Computed values

[HSE06//r2SCAN+rVV10] hydroxylated monoclinic HfO₂ (001) surface with 7.6 bridging OH/nm², after uptake of 3.8 HF/nm², reaction HF(g) → HF(surface, split or whole), 1.05 nm^2 surface supercell (remark: not checked against measurements): coverage-averaged reaction energy, 0 → this coverage = -1.36 eV, mean reaction energy between 1.9 nm⁻² and this coverage = -1.26 eV
[RPBE//r2SCAN+rVV10] initially unpassivated, dimerized silicon (100) in the buckled p(2×2) structure, after adsorbing 13.5 bromine atoms per nm², reaction 1/2 Br2(g) → Br(surface), 1.18 nm^2 surface supercell (remark: r2SCAN+rVV10 missed its lab check on metals; a rebuilt layer, which a real surface needn't reach): coverage-averaged reaction energy, 0 → this coverage = -1.21 eV, mean reaction energy between 10.2 nm⁻² and this coverage = -0.76 eV
[rev-vdW-DF2//r2SCAN+rVV10] initially bare amorphous Al₂O₃ surface after substitution of 2 Cl for each of 5.4 O atoms per nm², reaction O(surface) + Cl2(g) → 2 Cl(surface) + 1/2 O2(g), 1.11 nm^2 surface supercell (remark: not checked against measurements; a rebuilt layer, which a real surface needn't reach; one patch of a glass that a learned potential made): coverage-averaged reaction energy, 0 → this coverage = -0.08 eV
[rev-vdW-DF2//r2SCAN+rVV10] S adsorbed on clean Ni(100), coverage 1.0 nm⁻², reaction S(g) → S(surface), 0.96 nm^2 surface supercell (remark: r2SCAN+rVV10 missed its lab check): coverage-averaged reaction energy, 0 → this coverage = -6.03 eV
[r2SCAN+rVV10] initially bare Al(111), after adsorbing 14.5 Br per nm², reaction Br(g) → Br(surface), 0.83 nm² cell (remark: this method missed its lab check; a rebuilt layer, which a real surface needn't reach): coverage-averaged reaction energy, 0 → this coverage = -2.99 eV
[r2SCAN+rVV10] originally clean (10-10) surface of β-Si₃N₄ after replacement of 2 N with 3 O per site at a site density of 0.8 nm⁻², reaction 2 N(surface) + 3 H2O(g) → 3 O(surface) + 2 NH3(g), 1.32 nm^2 surface supercell (remark: not checked against measurements; a rebuilt layer, which a real surface needn't reach): coverage-averaged reaction energy, 0 → this coverage = -7.25 eV
[HSE06//r2SCAN+rVV10] initially bare α-MoO3(010), after replacing 3.1 O per nm² by 2 F each, reaction O(surface) + 2 HF(g) → 2 F(surface) + H2O(g), 1.29 nm² cell (remark: not checked against measurements; a rebuilt layer, which a real surface needn't reach; the slab may be too thin): coverage-averaged reaction energy, 0 → this coverage = -0.29 eV, mean reaction energy between 1.5 nm⁻² and this coverage = -0.53 eV
[rev-vdW-DF2//r2SCAN+rVV10] Cl-terminated Si₀.₅Ge₀.₅(100)-(2×1) (one Cl per dimer atom) after adsorption of 13.1 O atoms/nm², reaction H2O(g) → O(surface) + H2(g), 1.23 nm^2 surface supercell (remark: r2SCAN+rVV10 missed its lab check on metals; a rebuilt layer, which a real surface needn't reach; one random arrangement of the alloy): coverage-averaged reaction energy, 0 → this coverage = -1.29 eV
[RPBE//r2SCAN+rVV10] fully dehydroxylated, siloxane-bridged α-quartz SiO₂(0001) following uptake of 0.7 HF/nm² on the clean surface, reaction HF(g) → HF(surface, split or whole), 1.44 nm^2 surface supercell (remark: not checked against measurements; a rebuilt layer, which a real surface needn't reach): coverage-averaged reaction energy, 0 → this coverage = -1.19 eV
[RPBE//r2SCAN+rVV10] TiN(100) from a bare start, with 2.8 N per nm² substituted, each by 3 Cl, reaction N(surface) + 3 HCl(g) → 3 Cl(surface) + NH3(g), 0.71 nm^2 surface supercell (remark: not checked against measurements; a rebuilt layer, which a real surface needn't reach): coverage-averaged reaction energy, 0 → this coverage = -1.93 eV, mean reaction energy between 1.4 nm⁻² and this coverage = -1.23 eV
[RPBE//r2SCAN+rVV10] AlN(0001) with 75% of the surface Al atoms terminated by NH₂ and 25% by NH₃, after replacement of 3.0 NH₂/nm² with F, reaction NH2(surface) + 1/2 F2(g) → F(surface) + 1/2 N2(g) + H2(g), 1.00 nm^2 surface supercell (remark: not checked against measurements; the polar slab has an unscreened field): coverage-averaged reaction energy, 0 → this coverage = -3.74 eV
[r2SCAN+rVV10] O adsorbed on clean W(110), coverage 14.2 nm⁻², reaction H2O(g) → O(surface) + H2(g), 0.85 nm^2 surface supercell (remark: this method missed its lab check): coverage-averaged reaction energy, 0 → this coverage = -1.76 eV
[RPBE//r2SCAN+rVV10] initially bare Mo(100), after adsorbing 2.5 Cl per nm², reaction Cl(g) → Cl(surface), 0.79 nm² cell (remark: r2SCAN+rVV10 missed its lab check; r2SCAN+rVV10's magnetism here may be an artefact): coverage-averaged reaction energy, 0 → this coverage = -4.16 eV
[HSE06//r2SCAN+rVV10] rutile TiO₂ with 5.2 substitutions per nm² (2 F for one O) on its originally clean (110) facet, reaction O(surface) + F2(g) → 2 F(surface) + 1/2 O2(g), 1.15 nm^2 surface supercell (remark: not checked against measurements; sensitive to the slab's thickness): coverage-averaged reaction energy, 0 → this coverage = -4.47 eV
[r2SCAN+rVV10] F/NiAl(110) with 8.7 F atoms nm⁻² adsorbed on the originally clean surface, reaction HF(g) → F(surface) + 1/2 H2(g), 0.92 nm^2 surface supercell (remark: this method missed its lab check; a rebuilt layer, which a real surface needn't reach): coverage-averaged reaction energy, 0 → this coverage = -1.55 eV
[RPBE//r2SCAN+rVV10] initially bare RuAl(110), after adsorbing 12.0 Br per nm², reaction 1/2 Br2(g) → Br(surface), 1.00 nm² cell (remark: r2SCAN+rVV10 missed its lab check; a rebuilt layer, which a real surface needn't reach; r2SCAN+rVV10's magnetism here may be an artefact): coverage-averaged reaction energy, 0 → this coverage = -1.12 eV, mean reaction energy between 8.0 nm⁻² and this coverage = -0.52 eV